Relaxed structures from a DFT study of interstitial Li at the 90° Shockley partial in C (Fd-3m)

They can include metastable forms and reference structures, such as a clean host or a free molecule. Learned potentials proposed many of the starting structures, and made any amorphous part.

The defect in the dipole's cell (C576Li, charge -1), relaxed in r2SCAN:
577
Lattice="12.3639 -12.4029 0.0097 13.8274 12.4029 -0.0127 0 0 10.0687" pbc="T T T"
C 12.943 -10.568 0.014
C 14.35 -10.037 0.016
C 9.94 -8.513 0.008
C 14.287 -8.492 0.012
C 11.38 -7.986 0.009
C 15.708 -7.961 0.009
C 6.926 -6.478 0.014
C 11.351 -6.435 0.009
C 15.692 -6.436 0.007
C 8.403 -5.929 0.005
C 12.805 -5.923 0.008
C 12.82 -4.379 0.007
C 17.143 -4.412 0.006
C 5.404 -3.856 0.004
C 14.282 -3.875 0.006
C 18.589 -3.925 0.017
C 9.899 -3.843 0.005
C 18.615 -2.4 0.026
C 22.822 -2.409 0.002
C 9.959 -2.289 0.008
C 14.346 -2.333 0.003
C 2.364 -1.817 0.016
C 11.474 -1.79 0.006
C 2.203 -0.249 0.033
C 11.623 -0.244 0.016
C 0.718 0.264 0.016
C 4.985 0.314 0.047
C 13.106 0.259 0.002
C 13.243 1.806 0.003
C 22.454 1.799 0.012
C 4.84 1.891 0.007
C 8.997 1.93 0.018
C 19.183 2.205 0.02
C 14.726 2.311 -0.003
C 10.427 2.378 0.006
C 19.263 3.792 0.02
C 10.484 3.905 0.005
C 14.807 3.857 0
C 20.771 4.33 0.015
C 11.929 4.398 0.003
C 16.293 4.36 0
C 11.953 5.93 0.003
C 16.316 5.917 0
C 7.639 5.951 -0.002
C 9.079 6.443 0.012
C 13.399 6.442 0
C 17.789 6.436 0.002
C 9.074 7.954 0.025
C 13.383 7.983 -0.001
C 17.769 8.003 -0.002
C 10.499 8.472 0
C 14.823 8.504 -0.002
C 14.76 10.051 -0.002
C 11.857 10.548 -0.008
C 20.06 -1.925 0.111
C 8.774 0.447 0.174
C 20.342 -0.435 0.379
C 7.274 0.457 0.843
C 21.899 -0.42 1.093
C 6.948 1.944 1.139
C 7.664 -3.82 1.234
C 7.674 -2.237 1.204
C 9.262 -1.742 1.249
C 18.009 -0.385 1.233
C 15.276 0.237 1.239
C 24.76 0.248 1.248
C 16.936 2.273 1.25
C 8.327 2.477 1.249
C 5.486 4.46 1.231
C 10.792 -10.582 1.268
C 12.203 -10.051 1.273
C 12.124 -8.502 1.271
C 16.431 -8.47 1.262
C 9.182 -7.993 1.27
C 13.555 -7.981 1.27
C 9.156 -6.434 1.266
C 13.531 -6.44 1.268
C 17.844 -6.438 1.255
C 6.183 -5.952 1.269
C 19.285 -5.952 1.266
C 10.617 -5.913 1.268
C 14.972 -5.928 1.266
C 19.288 -4.452 1.277
C 6.172 -4.357 1.259
C 10.626 -4.36 1.267
C 14.987 -4.398 1.265
C 20.717 -3.956 1.313
C 12.105 -3.857 1.267
C 16.431 -3.904 1.264
C 20.708 -2.454 1.348
C 16.48 -2.378 1.261
C 3.133 -2.325 1.275
C 12.169 -2.313 1.268
C 17.911 -1.908 1.267
C 22.108 -1.923 1.261
C 4.593 -1.766 1.283
C 13.654 -1.809 1.262
C 13.787 -0.264 1.255
C 4.441 -0.202 1.344
C 9.514 -0.191 1.312
C 2.9 0.29 1.305
C 10.969 0.282 1.283
C 19.489 1.585 1.294
C 11.097 1.833 1.269
C 15.426 1.783 1.252
C 2.724 1.854 1.269
C 12.558 2.33 1.265
C 21.831 2.327 1.255
C 4.109 2.403 1.26
C 17.015 3.829 1.256
C 21.567 3.815 1.259
C 12.631 3.873 1.262
C 8.347 3.962 1.258
C 18.523 4.328 1.267
C 9.784 4.429 1.263
C 14.096 4.379 1.26
C 9.799 5.942 1.268
C 14.123 5.925 1.259
C 18.532 5.913 1.261
C 11.235 6.445 1.262
C 15.585 6.438 1.258
C 11.223 7.972 1.261
C 15.566 7.992 1.258
C 12.649 8.495 1.257
C 17.023 8.522 1.258
C 12.594 10.035 1.252
C 14.007 10.566 1.255
C 13.866 12.137 1.255
C 19.387 0.141 1.397
Li 20.861 1.017 2.159
C 7.371 -0.16 2.317
C 6.21 2.47 2.436
C 12.947 -10.568 2.535
C 14.352 -10.036 2.536
C 9.942 -8.513 2.533
C 14.287 -8.494 2.53
C 11.382 -7.986 2.532
C 15.708 -7.968 2.526
C 6.924 -6.483 2.524
C 11.352 -6.436 2.528
C 15.69 -6.443 2.524
C 8.4 -5.928 2.519
C 12.805 -5.923 2.527
C 17.125 -5.939 2.519
C 12.821 -4.38 2.526
C 17.133 -4.43 2.524
C 8.398 -4.344 2.512
C 18.571 -3.962 2.529
C 14.281 -3.876 2.524
C 5.435 -3.827 2.522
C 9.893 -3.837 2.526
C 18.579 -2.48 2.538
C 22.824 -2.394 2.525
C 9.942 -2.279 2.531
C 14.344 -2.335 2.522
C 5.393 -2.226 2.515
C 2.356 -1.82 2.529
C 11.467 -1.786 2.532
C 15.801 -1.843 2.518
C 7.021 -1.702 2.451
C 15.917 -0.293 2.508
C 24.065 -0.292 2.488
C 2.197 -0.248 2.539
C 11.617 -0.243 2.546
C 17.359 0.17 2.48
C 22.567 0.207 2.456
C 0.723 0.263 2.524
C 13.109 0.26 2.531
C 13.246 1.806 2.523
C 22.472 1.82 2.491
C 4.815 1.941 2.526
C 8.965 1.879 2.517
C 19.113 2.203 2.539
C 14.73 2.31 2.519
C 10.412 2.355 2.524
C 19.249 3.786 2.529
C 10.475 3.894 2.521
C 14.809 3.857 2.518
C 6.206 3.967 2.473
C 20.769 4.319 2.511
C 11.926 4.391 2.52
C 16.296 4.36 2.517
C 7.634 4.457 2.509
C 11.951 5.927 2.519
C 16.319 5.921 2.516
C 7.639 5.958 2.52
C 9.081 6.444 2.53
C 13.398 6.439 2.518
C 17.797 6.441 2.517
C 9.077 7.951 2.544
C 13.382 7.981 2.516
C 17.78 8.019 2.514
C 10.499 8.477 2.523
C 14.821 8.502 2.515
C 14.757 10.049 2.514
C 11.857 10.548 2.509
C 10.056 -10.07 2.554
C 19.959 -1.935 2.648
C 8.822 0.317 2.553
C 17.591 1.738 2.561
C 5.034 0.444 2.699
C 19.601 -0.466 2.974
C 6.523 0.452 3.376
C 18.124 -0.455 3.618
C 21.96 -0.311 3.743
C 6.852 1.933 3.671
C 10.793 -10.583 3.799
C 12.206 -10.052 3.802
C 12.124 -8.503 3.792
C 16.43 -8.464 3.789
C 9.174 -8.008 3.788
C 13.555 -7.981 3.79
C 9.143 -6.445 3.782
C 13.531 -6.441 3.787
C 17.846 -6.437 3.775
C 6.182 -5.953 3.782
C 10.612 -5.922 3.784
C 14.972 -5.928 3.784
C 19.287 -5.946 3.788
C 6.171 -4.36 3.778
C 10.623 -4.366 3.783
C 14.988 -4.399 3.784
C 19.291 -4.443 3.797
C 20.724 -3.951 3.818
C 12.104 -3.861 3.784
C 16.432 -3.906 3.782
C 7.659 -3.82 3.769
C 16.479 -2.384 3.781
C 3.123 -2.334 3.781
C 12.171 -2.316 3.785
C 7.666 -2.234 3.752
C 17.911 -1.937 3.772
C 22.092 -1.887 3.778
C 4.561 -1.767 3.779
C 13.656 -1.81 3.782
C 9.223 -1.742 3.809
C 13.789 -0.264 3.785
C 4.293 -0.195 3.841
C 15.267 0.237 3.774
C 24.757 0.249 3.762
C 2.849 0.284 3.808
C 10.919 0.289 3.818
C 11.087 1.833 3.788
C 15.412 1.786 3.789
C 2.72 1.858 3.789
C 12.555 2.328 3.781
C 16.911 2.279 3.791
C 21.613 2.305 3.793
C 4.109 2.418 3.788
C 8.292 2.396 3.759
C 17.011 3.834 3.78
C 21.534 3.844 3.778
C 8.33 3.926 3.767
C 12.63 3.873 3.779
C 18.521 4.332 3.782
C 9.774 4.412 3.778
C 14.097 4.378 3.777
C 5.489 4.456 3.753
C 9.793 5.932 3.783
C 14.123 5.924 3.776
C 18.531 5.914 3.777
C 11.234 6.438 3.778
C 15.584 6.437 3.775
C 11.223 7.965 3.776
C 15.565 7.989 3.773
C 12.65 8.494 3.774
C 17.018 8.517 3.772
C 12.595 10.036 3.77
C 14.01 10.567 3.772
C 13.872 12.137 3.765
C 20.712 -2.444 3.85
C 9.367 -0.195 3.858
C 20.13 1.717 3.868
C 20.485 0.169 4.005
C 6.431 -0.18 4.83
C 9.922 -8.522 5.048
C 14.289 -8.492 5.049
C 11.374 -7.991 5.049
C 15.709 -7.96 5.045
C 6.922 -6.471 5.045
C 11.346 -6.44 5.045
C 15.693 -6.434 5.043
C 8.397 -5.931 5.037
C 12.803 -5.925 5.045
C 17.132 -5.928 5.037
C 8.401 -4.353 5.028
C 12.82 -4.38 5.043
C 17.147 -4.41 5.042
C 5.404 -3.855 5.037
C 14.284 -3.874 5.042
C 9.897 -3.845 5.04
C 22.825 -2.415 5.035
C 5.345 -2.297 5.028
C 9.957 -2.29 5.043
C 14.349 -2.331 5.04
C 11.473 -1.791 5.042
C 15.819 -1.837 5.033
C 6.798 -1.728 4.963
C 15.981 -0.294 5.003
C 24.095 -0.284 5.017
C 17.535 0.189 4.963
C 22.645 0.196 4.986
C 13.104 0.259 5.039
C 17.677 1.734 5.009
C 13.24 1.806 5.042
C 22.385 1.767 5.043
C 4.841 1.891 5.042
C 14.723 2.311 5.039
C 23.83 2.332 5.043
C 10.426 2.379 5.04
C 6.212 2.45 4.968
C 19.266 3.807 5.043
C 10.483 3.905 5.039
C 14.807 3.858 5.038
C 6.202 3.957 5.001
C 20.761 4.345 5.037
C 7.633 4.447 5.024
C 11.929 4.398 5.037
C 16.296 4.361 5.037
C 11.953 5.931 5.037
C 16.317 5.918 5.036
C 7.639 5.95 5.032
C 9.08 6.442 5.045
C 13.399 6.442 5.035
C 17.79 6.434 5.035
C 13.383 7.983 5.034
C 17.77 8.002 5.031
C 10.501 8.468 5.032
C 14.822 8.504 5.033
C 14.76 10.051 5.033
C 11.857 10.546 5.025
C 12.947 -10.567 5.057
C 14.353 -10.037 5.057
C 18.593 -3.924 5.054
C 18.627 -2.396 5.063
C 2.364 -1.817 5.051
C 2.204 -0.249 5.069
C 11.622 -0.245 5.052
C 0.719 0.264 5.054
C 4.985 0.314 5.081
C 8.996 1.931 5.052
C 19.255 2.226 5.063
C 9.075 7.952 5.058
C 20.073 -1.932 5.152
C 8.773 0.447 5.208
C 20.406 -0.456 5.454
C 7.274 0.457 5.877
C 21.9 -0.441 6.131
C 7.674 -2.236 6.238
C 6.949 1.944 6.174
C 10.763 -10.584 6.307
C 12.191 -10.051 6.309
C 12.119 -8.504 6.306
C 16.433 -8.469 6.296
C 9.156 -8.028 6.305
C 13.554 -7.981 6.305
C 9.133 -6.453 6.3
C 13.531 -6.439 6.302
C 17.845 -6.438 6.29
C 19.286 -5.953 6.3
C 6.181 -5.946 6.304
C 10.607 -5.927 6.303
C 14.975 -5.924 6.301
C 19.291 -4.454 6.312
C 6.171 -4.354 6.293
C 10.619 -4.367 6.301
C 14.992 -4.391 6.3
C 20.721 -3.964 6.349
C 12.102 -3.861 6.302
C 16.443 -3.893 6.299
C 7.663 -3.819 6.268
C 16.5 -2.357 6.296
C 3.133 -2.326 6.31
C 12.167 -2.315 6.302
C 17.951 -1.881 6.303
C 22.117 -1.939 6.298
C 4.593 -1.766 6.318
C 13.655 -1.809 6.297
C 9.261 -1.742 6.284
C 13.789 -0.265 6.29
C 18.09 -0.322 6.265
C 9.513 -0.191 6.346
C 15.284 0.238 6.274
C 24.746 0.247 6.286
C 2.901 0.29 6.34
C 10.967 0.282 6.317
C 11.094 1.833 6.303
C 15.433 1.782 6.287
C 2.728 1.855 6.304
C 21.548 2.222 6.308
C 12.553 2.33 6.299
C 16.968 2.271 6.288
C 4.111 2.403 6.295
C 8.327 2.476 6.283
C 17.027 3.831 6.292
C 21.498 3.816 6.297
C 12.63 3.874 6.296
C 8.347 3.962 6.293
C 18.528 4.331 6.305
C 9.784 4.429 6.297
C 14.096 4.38 6.294
C 5.487 4.46 6.266
C 9.799 5.941 6.302
C 14.122 5.926 6.294
C 18.534 5.916 6.297
C 11.235 6.445 6.297
C 15.585 6.439 6.293
C 11.223 7.971 6.296
C 15.566 7.992 6.292
C 12.649 8.495 6.292
C 17.023 8.522 6.292
C 12.591 10.036 6.288
C 14.005 10.567 6.29
C 13.861 12.138 6.291
C 20.717 -2.469 6.387
C 4.442 -0.202 6.378
C 19.897 1.696 6.369
C 19.545 0.158 6.504
C 7.371 -0.16 7.351
C 8.397 -4.344 7.546
C 5.393 -2.225 7.55
C 15.811 -1.836 7.55
C 7.021 -1.702 7.485
C 15.934 -0.287 7.535
C 24.043 -0.289 7.52
C 17.393 0.185 7.506
C 22.497 0.205 7.485
C 22.347 1.766 7.545
C 14.728 2.31 7.547
C 23.815 2.323 7.546
C 6.21 2.47 7.47
C 14.81 3.858 7.55
C 6.206 3.967 7.507
C 7.634 4.457 7.544
C 16.32 5.922 7.55
C 17.78 8.02 7.549
C 14.82 8.503 7.55
C 14.755 10.049 7.548
C 11.852 10.551 7.544
C 12.946 -10.567 7.564
C 14.353 -10.035 7.566
C 9.916 -8.527 7.562
C 14.288 -8.493 7.562
C 11.371 -7.995 7.562
C 15.709 -7.967 7.559
C 6.921 -6.472 7.563
C 11.345 -6.442 7.56
C 15.692 -6.442 7.558
C 8.395 -5.928 7.556
C 12.803 -5.926 7.56
C 17.126 -5.937 7.552
C 12.82 -4.381 7.559
C 17.137 -4.427 7.557
C 18.575 -3.96 7.562
C 14.283 -3.874 7.557
C 5.435 -3.826 7.558
C 9.891 -3.838 7.56
C 18.591 -2.476 7.571
C 22.824 -2.398 7.564
C 9.941 -2.28 7.564
C 14.348 -2.333 7.554
C 2.356 -1.82 7.563
C 11.466 -1.787 7.565
C 2.196 -0.249 7.573
C 11.616 -0.244 7.579
C 0.721 0.264 7.557
C 8.821 0.317 7.587
C 13.108 0.26 7.562
C 17.64 1.734 7.567
C 13.243 1.806 7.553
C 4.816 1.941 7.561
C 8.964 1.879 7.551
C 19.251 2.23 7.619
C 10.411 2.356 7.559
C 19.262 3.806 7.586
C 10.475 3.894 7.556
C 20.761 4.341 7.562
C 11.925 4.392 7.555
C 16.299 4.362 7.55
C 11.95 5.927 7.554
C 7.64 5.957 7.555
C 9.082 6.442 7.566
C 13.397 6.44 7.552
C 17.797 6.442 7.553
C 9.078 7.947 7.58
C 13.381 7.982 7.551
C 10.499 8.474 7.56
C 19.972 -1.941 7.682
C 5.035 0.443 7.733
C 19.645 -0.454 7.975
C 6.523 0.452 8.411
C 18.128 -0.452 8.648
C 6.853 1.933 8.706
C 10.783 -10.583 8.808
C 12.2 -10.053 8.813
C 12.122 -8.504 8.819
C 16.43 -8.464 8.823
C 9.171 -8.009 8.821
C 13.554 -7.982 8.82
C 9.143 -6.445 8.816
C 13.53 -6.441 8.819
C 17.846 -6.438 8.809
C 6.182 -5.951 8.822
C 10.611 -5.922 8.818
C 14.972 -5.928 8.817
C 19.286 -5.946 8.822
C 6.171 -4.359 8.814
C 10.623 -4.366 8.816
C 14.988 -4.398 8.816
C 19.291 -4.444 8.831
C 12.104 -3.861 8.817
C 16.433 -3.905 8.814
C 7.659 -3.82 8.804
C 16.481 -2.382 8.812
C 3.123 -2.334 8.815
C 12.171 -2.316 8.817
C 7.666 -2.234 8.786
C 17.915 -1.934 8.8
C 22.089 -1.882 8.818
C 4.561 -1.767 8.813
C 13.656 -1.81 8.813
C 9.223 -1.742 8.843
C 13.789 -0.264 8.813
C 21.947 -0.304 8.782
C 15.268 0.238 8.797
C 24.745 0.249 8.79
C 2.849 0.284 8.841
C 11.087 1.833 8.821
C 15.414 1.786 8.801
C 2.72 1.858 8.82
C 12.555 2.328 8.813
C 16.916 2.278 8.796
C 21.601 2.297 8.842
C 4.109 2.418 8.821
C 8.292 2.396 8.793
C 17.013 3.835 8.81
C 21.534 3.843 8.82
C 8.33 3.926 8.802
C 12.63 3.873 8.812
C 18.523 4.337 8.828
C 9.774 4.411 8.813
C 14.097 4.378 8.81
C 5.489 4.456 8.786
C 9.793 5.932 8.819
C 14.122 5.924 8.81
C 18.531 5.916 8.816
C 11.234 6.438 8.813
C 15.584 6.437 8.809
C 11.223 7.965 8.813
C 15.565 7.989 8.807
C 12.649 8.494 8.809
C 17.018 8.518 8.807
C 12.593 10.038 8.805
C 14.008 10.567 8.805
C 13.867 12.137 8.796
C 20.724 -3.951 8.854
C 20.711 -2.445 8.888
C 4.292 -0.195 8.875
C 9.367 -0.195 8.892
C 10.919 0.289 8.852
C 20.128 1.724 8.905
C 20.49 0.186 9.021
C 6.431 -0.18 9.865
C 6.798 -1.728 9.997
C 15.968 -0.297 10.029
C 17.497 0.178 9.991
C 22.649 0.212 10.021
C 17.636 1.738 10.011
C 6.211 2.45 10.002
C 6.201 3.957 10.036
C 10.045 -10.067 10.056
C 17.131 -5.929 10.07
C 8.403 -4.353 10.062
C 5.345 -2.298 10.063
C 15.81 -1.841 10.064
C 24.093 -0.284 10.052
C 7.633 4.447 10.058
